When Al1 As3 Ga2 In3 Sb3 (space group P31m) is calculated with LDA (remark: doubtful: it includes the strain energy of another functional's geometry), the ΔH<sub>mix</sub> relative to InGaAsSb (P3m1) and InAlAsSb (P3m1) is 0.699 meV/atom.